DFT results

Task: estimate the hybrid DFT (HSE06) result for a substitutional gold impurity in cubic diamond (C) (using elemental reference phases for the atomic chemical potentials) (remark: not checked against measurements).
Answer: midgap formation energy 15.55 eV, preferred defect charge q with the electron chemical potential at mid-gap 0.00 e, formation energy at the VBM for charge state +2 13.29 eV, formation energy at the VBM for charge state +1 13.88 eV, formation energy at the VBM for charge state 0 15.55 eV and formation energy at the VBM for charge state -1 19.04 eV

Task: estimate the r2SCAN with HSE06 band edges result for Zn on Hf's site in HfZrO4 (space group P21) (an ordered alloy, with the pure elements as reservoirs) (remark: not checked against measurements).
Answer: midgap formation energy 7.26 eV and preferred defect charge q with the electron chemical potential at mid-gap -2 e

Q: What does r2SCAN with HSE06 band edges give for an interstitial aluminum atom in Si$_2$CN$_4$ (space group Aea2, no. 41) (using elemental reference phases for the atomic chemical potentials) (remark: a lower state may be missing; not checked against measurements)?
A: The midgap formation energy is 2.05 eV and the preferred defect charge q with the electron chemical potential at mid-gap is 0.00 e.

Task: estimate the r2SCAN+rVV10 with HSE06 band edges result for an interstitial cobalt atom in 2H-WSe$_2$ (using elemental reference phases for the atomic chemical potentials) (remark: a lower state may be missing; not checked against measurements).
Answer: midgap formation energy 2.10 eV and preferred defect charge q with the electron chemical potential at mid-gap 1 e

Q: What does hybrid DFT (HSE06) give for antimony on the gallium site in corundum-type Ga$_2$O$_3$ (using elemental reference phases for the atomic chemical potentials) (remark: not checked against measurements)?
A: The midgap formation energy is 1.23 eV, the preferred defect charge q with the electron chemical potential at mid-gap is 2 e, the formation energy at the VBM for charge state +2 is -3.40 eV and the formation energy at the VBM for charge state 0 is 4.38 eV.

Task: estimate the hybrid DFT (HSE06) result for silver on the indium site in InAl$_7$N$_8$ (space group Cm, no. 8) (ordered alloy, elemental reference states for all atomic chemical potentials) (remark: not checked against measurements).
Answer: midgap formation energy 4.34 eV, preferred defect charge q with the electron chemical potential at mid-gap -1 e, formation energy at the VBM for charge state +1 3.82 eV, formation energy at the VBM for charge state 0 4.90 eV, formation energy at the VBM for charge state -1 6.61 eV and formation energy at the VBM for charge state -2 9.06 eV

Task: estimate the r2SCAN with HSE06 band edges result for Zn on Y's site in YAG (Y3Al5O12) (space group Ia-3d) (with the pure elements as reservoirs) (remark: not checked against measurements).
Answer: midgap formation energy 7.14 eV and preferred defect charge q with the electron chemical potential at mid-gap -1 e

Q: What does r2SCAN with HSE06 band edges give for Sb on Si's site in 3C-SiC (space group F-43m) (with the pure elements as reservoirs) (remark: not checked against measurements)?
A: The midgap formation energy is 3.12 eV and the preferred defect charge q with the electron chemical potential at mid-gap is 1 e.

Task: estimate the hybrid DFT (HSE06) result for tantalum on the indium site in InP (using elemental reference phases for the atomic chemical potentials) (remark: a hybrid suits this metal reservoir poorly; not checked against measurements).
Answer: midgap formation energy 1.22 eV, preferred defect charge q with the electron chemical potential at mid-gap 1 e, formation energy at the VBM for charge state +2 0.02 eV, formation energy at the VBM for charge state +1 0.52 eV and formation energy at the VBM for charge state 0 1.43 eV

Task: estimate the hybrid DFT (HSE06) result for an interstitial nitrogen atom in A-type La$_2$O$_3$ (using elemental reference phases for the atomic chemical potentials) (remark: a lower state may be missing; not checked against measurements).
Answer: midgap formation energy 3.52 eV, preferred defect charge q with the electron chemical potential at mid-gap -1 e, formation energy at the VBM for charge state +3 -1.50 eV, formation energy at the VBM for charge state +2 -0.30 eV, formation energy at the VBM for charge state +1 1.36 eV and formation energy at the VBM for charge state 0 3.64 eV

Task: estimate the rev-vdW-DF2 with HSE06 band edges result for lithium on the tin site in romarchite (SnO) (using elemental reference phases for the atomic chemical potentials) (remark: an unsure finite-size correction; not checked against measurements).
Answer: midgap formation energy -1.42 eV and preferred defect charge q with the electron chemical potential at mid-gap -1 e

Q: What does rev-vdW-DF2 with HSE06 band edges give for interstitial Na in rhombohedral YOF (space group R-3m) (with the pure elements as reservoirs) (remark: a lower state may be missing; not checked against measurements)?
A: The midgap formation energy is 0.43 eV and the preferred defect charge q with the electron chemical potential at mid-gap is 1 e.

Task: estimate the rev-vdW-DF2 with HSE06 band edges result for cadmium on the zirconium site in monoclinic ZrO$_2$ (using elemental reference phases for the atomic chemical potentials) (remark: not checked against measurements).
Answer: midgap formation energy 7.97 eV and preferred defect charge q with the electron chemical potential at mid-gap -2 e

Q: What does hybrid DFT (HSE06) give for Si on As's site in zinc-blende InAs (space group F-43m) (with the pure elements as reservoirs) (remark: not checked against measurements)?
A: The midgap formation energy is 1.86 eV, the preferred defect charge q with the electron chemical potential at mid-gap is -1 e, the formation energy at the VBM for charge state 0 is 1.89 eV and the formation energy at the VBM for charge state -1 is 2.08 eV.

Task: estimate the rev-vdW-DF2 with HSE06 band edges result for O on Se's site in alpha-GeSe (space group Pnma) (with the pure elements as reservoirs) (remark: not checked against measurements).
Answer: midgap formation energy -1.30 eV and preferred defect charge q with the electron chemical potential at mid-gap 0.00 e

Task: estimate the rev-vdW-DF2 with HSE06 band edges result for iodine on the silicon site in beta-MoSi$_2$ (space group P6$_2$22, no. 180) (using elemental reference phases for the atomic chemical potentials) (remark: an unsure finite-size correction; not checked against measurements).
Answer: midgap formation energy 7.12 eV and preferred defect charge q with the electron chemical potential at mid-gap -1 e

Q: What does rev-vdW-DF2 with HSE06 band edges give for an interstitial silver atom in cassiterite (SnO$_2$) (using elemental reference phases for the atomic chemical potentials) (remark: a lower state may be missing; not checked against measurements)?
A: The midgap formation energy is 3.10 eV and the preferred defect charge q with the electron chemical potential at mid-gap is 1 e.

Task: estimate the r2SCAN with HSE06 band edges result for phosphorus on the nitrogen site in ScAl$_7$N$_8$ (space group Cm, no. 8) (ordered-alloy cell, site 2a, Al coordination number 4, mean distance to these Al atoms 1.94 Å, with elemental reference states as the atomic chemical potentials) (remark: not checked against measurements).
Answer: midgap formation energy 3.15 eV and preferred defect charge q with the electron chemical potential at mid-gap 0.00 e

Task: estimate the rev-vdW-DF2 with HSE06 band edges result for gallium on the germanium site in GeSi$_3$ (space group P$\bar{4}$m2, no. 115) (ordered alloy, elemental reference states for all atomic chemical potentials) (remark: not checked against measurements).
Answer: midgap formation energy 0.42 eV and preferred defect charge q with the electron chemical potential at mid-gap -1 e

Task: estimate the r2SCAN with HSE06 band edges result for an interstitial nickel atom in rutile TiO$_2$ (space group P4$_2$/mnm, no. 136) (using elemental reference phases for the atomic chemical potentials) (remark: a lower state may be missing; not checked against measurements).
Answer: midgap formation energy -0.57 eV and preferred defect charge q with the electron chemical potential at mid-gap 2 e

Task: estimate the r2SCAN+rVV10 with HSE06 band edges result for an interstitial arsenic atom in CdI2-type HfS$_2$ (using elemental reference phases for the atomic chemical potentials) (remark: a lower state may be missing; the guest may have taken a host atom's site; not converged with the cell's size; not checked against measurements).
Answer: midgap formation energy 1.37 eV and preferred defect charge q with the electron chemical potential at mid-gap 3 e

Q: What does hybrid DFT (HSE06) give for hafnium on the silicon site in zincblende GeSi (using elemental reference phases for the atomic chemical potentials) (remark: a hybrid suits this metal reservoir poorly; not checked against measurements)?
A: The midgap formation energy is 2.35 eV, the preferred defect charge q with the electron chemical potential at mid-gap is 0.00 e, the formation energy at the VBM for charge state +2 is 2.26 eV, the formation energy at the VBM for charge state +1 is 2.29 eV and the formation energy at the VBM for charge state 0 is 2.35 eV.

Task: estimate the hybrid DFT (HSE06) result for sulfur on the carbon site in B$_4$C (space group Cm, no. 8) (substitutional 2a site bonded to 6 B, mean bond length at the site 1.74 Å, atoms exchanged with the pure elemental phases) (remark: not checked against measurements).
Answer: midgap formation energy 4.04 eV, preferred defect charge q with the electron chemical potential at mid-gap 0.00 e, formation energy at the VBM for charge state +2 0.47 eV, formation energy at the VBM for charge state 0 4.04 eV, formation energy at the VBM for charge state -1 7.06 eV and formation energy at the VBM for charge state -2 10.26 eV

Task: estimate the r2SCAN with HSE06 band edges result for interstitial P in HfSiO4 (space group I41/amd) (with the pure elements as reservoirs) (remark: a lower state may be missing; an unsure finite-size correction; not checked against measurements).
Answer: midgap formation energy 6.68 eV and preferred defect charge q with the electron chemical potential at mid-gap 3 e